DFT results

Formula, Symmetry, Case, Method, Remark, Result
"Si(CH3)2F–OSiH3 + H3PO4 (aqueous Si–O cleavage, low-k organosilicate cluster model)", -, "3 extra explicit H2O, [etchant] = 1 M, associative pathway", LC-ωPBE-D3(BJ)/SMD//B3LYP-D4, this method missed its lab check, "Gibbs energy of the reactant complex relative to the separated reactants (25 °C) 28.2 kJ/mol; Gibbs energy of the intermediate relative to the separated reactants (adduct, 25 °C) 76.9 kJ/mol; Gibbs energy of the second transition state relative to the separated reactants (Si-O breaks and 3 H transfers, 25 °C) 86.0 kJ/mol; Gibbs energy of the product complex relative to the separated reactants (25 °C) 23.0 kJ/mol"
AlCu, C2/m, "Cu randomly substituted for Al, 6% of Al sites, equivalent to 3.0 per 100 total lattice sites, no thermal vibrations, isotropic average", r²SCAN + Kubo-Greenwood on PBEsol geometries, "not checked against measurements; may be somewhat high, as the method gives the perfect crystal a resistivity too", residual resistivity 6.7 μΩ cm; residual resistivity per defect concentration 2.2 μΩ cm per % of sites